With r2SCAN, we obtain for Zr6GaBi (No. 200) a real part of the relative permittivity at 633 nm of -2.7 and an ε″(633 nm) of 21.
Calculations on NiPdSn4 (No. 123) with r2SCAN yield a real part of the relative permittivity at 633 nm of -12 and an ε″(633 nm) of 35.
With r2SCAN, we obtain for CuIn5 (P4/mmm) a real part of the relative permittivity at 633 nm of -39 and an ε″(633 nm) of 19.
With r2SCAN+rVV10, we obtain for rocksalt YbSe (No. 225) a real part of the relative permittivity at 633 nm of 2.8 and an ε″(633 nm) of 3.9.
With r2SCAN, we obtain for Hf4C2TeSe (P-6m2) a real part of the relative permittivity at 633 nm of -0.97 and an ε″(633 nm) of 14.
With r2SCAN, we obtain for LaPdAs (No. 194) a real part of the relative permittivity at 633 nm of 7.7 and an ε″(633 nm) of 22.
With r2SCAN, we obtain for Ta2AuZn (No. 35) a real part of the relative permittivity at 633 nm of -4.8 and an ε″(633 nm) of 21.
With r2SCAN, we obtain for Ca4PtAg3 (Pm) a real part of the relative permittivity at 633 nm of -7.2 and an ε″(633 nm) of 12.
Calculations on Ag3FeO4 (No. 121) with r2SCAN+U yield a real part of the relative permittivity at 633 nm of 1.1 and an ε″(633 nm) of 0.86.
Calculations on LaAl3Si2 (No. 191) with r2SCAN yield a real part of the relative permittivity at 633 nm of -6.8 and an ε″(633 nm) of 28.
Calculations on Cu3Co3S8 (No. 166) with r2SCAN yield a real part of the relative permittivity at 633 nm of 7.1 and an ε″(633 nm) of 14.
With r2SCAN, we obtain for AgZn (No. 141) a real part of the relative permittivity at 633 nm of -21 and an ε″(633 nm) of 14.
With r2SCAN, we obtain for LaHg2Cd (Fm-3m) a real part of the relative permittivity at 633 nm of -9.9 and an ε″(633 nm) of 8.8.
With r2SCAN, we obtain for BaSrRh4Sn2 (P-6m2) a real part of the relative permittivity at 633 nm of -0.81 and an ε″(633 nm) of 11.
Calculations on Rh2MnIn (No. 225) with r2SCAN yield a real part of the relative permittivity at 633 nm of 0.17 and an ε″(633 nm) of 19.
With r2SCAN, we obtain for Sc3ON2 (Immm) a real part of the relative permittivity at 633 nm of -1.4 and an ε″(633 nm) of 0.71.
Calculations on BaMg9In2 (No. 141) with r2SCAN yield a real part of the relative permittivity at 633 nm of -20 and an ε″(633 nm) of 25.
Calculations on B20 NiSi (P213) with r2SCAN yield a real part of the relative permittivity at 633 nm of -4.7 and an ε″(633 nm) of 22.
With r2SCAN, we obtain for Zr2FeRu (No. 123) a real part of the relative permittivity at 633 nm of 6.1 and an ε″(633 nm) of 23.
With r2SCAN, we obtain for HfRhPdCu (No. 47) a real part of the relative permittivity at 633 nm of 27 and an ε″(633 nm) of 33.
Calculations on Ca3LaTe4 (No. 65) with r2SCAN+rVV10 yield a real part of the relative permittivity at 633 nm of 4.8 and an ε″(633 nm) of 0.57.
Calculations on MgCo4In (No. 216) with r2SCAN yield a real part of the relative permittivity at 633 nm of -13 and an ε″(633 nm) of 15.
With r2SCAN, we obtain for YIrCu (No. 74) a real part of the relative permittivity at 633 nm of -0.95 and an ε″(633 nm) of 28.
Calculations on ThCd2Pb (P4/mmm) with r2SCAN yield a real part of the relative permittivity at 633 nm of -10 and an ε″(633 nm) of 14.
Calculations on TaMn2FeC (No. 123) with r2SCAN yield a real part of the relative permittivity at 633 nm of 18 and an ε″(633 nm) of 27.
Calculations on Au2AgSb (No. 26) with r2SCAN yield a real part of the relative permittivity at 633 nm of -17 and an ε″(633 nm) of 18.
With r2SCAN+rVV10, we obtain for Ba6Ge2ON (No. 225) a real part of the relative permittivity at 633 nm of 7.6 and an ε″(633 nm) of 7.1.
With r2SCAN, we obtain for YZnGa (No. 194) a real part of the relative permittivity at 633 nm of -4.8 and an ε″(633 nm) of 12.
Calculations on MgPd3B (C2) with r2SCAN yield a real part of the relative permittivity at 633 nm of -4.8 and an ε″(633 nm) of 19.
With r2SCAN, we obtain for MnNi9Zn2 (No. 123) a real part of the relative permittivity at 633 nm of -11 and an ε″(633 nm) of 22.
Calculations on LaIrGa4 (No. 63) with r2SCAN yield a real part of the relative permittivity at 633 nm of -5.7 and an ε″(633 nm) of 22.
With r2SCAN, we obtain for W2Zn9Ga3 (P-3m1) a real part of the relative permittivity at 633 nm of 9.4 and an ε″(633 nm) of 11.